Computed values

Q: What does SevenNet-l3i5 (machine-learned potential) give for GaAlSc<sub>4</sub>N<sub>6</sub> (space group Cm, No. 8)?
A: The θ<sub>D</sub> from elastic constants is 548.5 K.

Q: What does PET-OMat-S (machine-learned potential) give for Hf2V2TiN5 (space group Immm)?
A: The θ<sub>D</sub> from elastic constants is 579.0 K.

Q: What does EAM (force field) give for Ni<sub>3</sub>Pt<sub>2</sub>PdCo<sub>3</sub>Fe<sub>3</sub> (space group Pm, No. 6)?
A: The θ<sub>D</sub> from elastic constants is 300.2 K.

Task: estimate the SevenNet-l3i5 (machine-learned potential) result for SnSi3O8 (space group P2).
Answer: θ<sub>D</sub> from elastic constants 820.7 K

Q: What does PBEsol give for Ge<sub>4</sub>Te<sub>3</sub>Se (space group R3m, No. 160)?
A: The θ<sub>D</sub> from elastic constants is 253.5 K.

Task: estimate the SevenNet-l3i5 (machine-learned potential) result for Be2LaScO5 (space group Cc).
Answer: θ<sub>D</sub> from elastic constants 497.5 K

Q: What does LDA give for SnGe<sub>2</sub>O<sub>6</sub> (space group C2, No. 5)?
A: The θ<sub>D</sub> from elastic constants is 257.9 K.

Task: estimate the PET-OMat-S (machine-learned potential) result for Ti<sub>2</sub>LiNaO<sub>4</sub> (space group C2/m, No. 12).
Answer: θ<sub>D</sub> from elastic constants 645.4 K

Task: estimate the PET-MAD-S 1.6 (machine-learned potential) result for ZnSn3Te4 (space group Pm-3m).
Answer: θ<sub>D</sub> from elastic constants 203.0 K

Task: estimate the PBEsol result for Ni4SiGeO8 (space group F-43m).
Answer: θ<sub>D</sub> from elastic constants 585.4 K

Task: estimate the PBEsol result for CuAu-type GaInP<sub>2</sub>.
Answer: θ<sub>D</sub> from elastic constants 350.5 K

Q: What does SevenNet-0 (machine-learned potential) give for Sn<sub>3</sub>Si<sub>5</sub> (space group R3, No. 146)?
A: The θ<sub>D</sub> from elastic constants is 190.8 K.

Q: What does MACE-MPA-0 (machine-learned potential) give for SnHfSiGeO<sub>8</sub> (space group I-4m2, No. 119)?
A: The θ<sub>D</sub> from elastic constants is 510.8 K.

Q: What does PBEsol give for Si<sub>3</sub>GeSn<sub>2</sub> (space group I-4m2, No. 119)?
A: The θ<sub>D</sub> from elastic constants is 352.4 K.

Task: estimate the PBE result for Al<sub>2</sub>In<sub>3</sub>As<sub>2</sub>Sb<sub>3</sub> (space group Imm2, No. 44).
Answer: θ<sub>D</sub> from elastic constants 235.9 K

Task: estimate the PET-OMat-S (machine-learned potential) result for Ga<sub>3</sub>In<sub>2</sub>As<sub>5</sub> (space group C2, No. 5).
Answer: θ<sub>D</sub> from elastic constants 272.5 K